r2SCAN on HSE06 geometries run on diamond cubic silicon, nearest-neighbor Fᵢ–Oᵢ pair, charge 0, spin 1/2, about Cs symmetry, nucleus: Si with 4 Si at 2.31 to 2.36 Å, 2.31 Å from the atom with the most spin, mean of 2 alike (remark: this charge is never the stable one) finished: spin density integrated over the atom's Voronoi cell = 0.023 electrons
DD-PBE0 on HSE06 geometries run on α-quartz silica, nearest-neighbor C_Si–Hᵢ pair, charge 0, spin 1/2, about C1 symmetry, nucleus: Si with 4 O at 1.60 to 1.65 Å, 2.67 Å from the atom with the most spin (remark: this charge is never the stable one) finished: spin density integrated over the atom's Voronoi cell = 0.003 electrons
r2SCAN on HSE06 geometries run on 4H-silicon carbide, nearest-neighbor Cl_C–Hᵢ pair, 4H polytype, charge -1, spin 1/2, on the hexagonal site of C, about C1 symmetry, nucleus: C with 4 Si at 1.84 to 1.89 Å, 1.84 Å from the atom with the most spin finished: spin density integrated over the atom's Voronoi cell = 0.032 electrons
DFT-HSE06 run on beta-silicon nitride, N_Si, charge +2, spin 1/2, about Cs symmetry, nucleus: Si with 4 N at 1.72 to 1.73 Å, 1.72 Å from the atom with the most spin, the lower in isotropic coupling's size of 2 such finished: spin density integrated over the atom's Voronoi cell = 0.011 electrons, local s-channel spin population (PAW-sphere projection) = -0.003 electrons, p-projected spin magnetization within the atom's PAW sphere = -0.006 electrons, d contribution to the site's PAW-sphere spin magnetisation = 0.010 electrons
DFT-HSE06 run on monoclinic hafnium oxide (P2₁/c, no. 14), nearest-neighbor Hᵢ–Hᵢ pair, charge -1, spin 1/2, about Ci symmetry, nucleus: Hf with 2 H at 2.05 to 2.49 Å and 7 O at 2.07 to 2.28 Å, 2.05 Å from the atom with the most spin, mean of 2 alike (remark: this charge is never the stable one) finished: spin density integrated over the atom's Voronoi cell = 0.132 electrons, local s-channel spin population (PAW-sphere projection) = 0.003 electrons, p-projected spin magnetization within the atom's PAW sphere = 0.005 electrons, d contribution to the site's PAW-sphere spin magnetisation = 0.146 electrons